crystal, space group, case, method, remark, result
ordered PbS0.75Se0.25, P-1, "neutral v_Pb (next to 4 S and 2 Se), 32 atoms/cell", r²SCAN, -, average outward relaxation of the first-neighbor shell around the defect 0.116 Å; maximum host-atom displacement 0.202 Å
Cu2Al3, P-3m1, "Ni_Al (11-fold site), sublattice concentration 1/18", BEEF-vdW, doubtful, substitutional energy -0.81 eV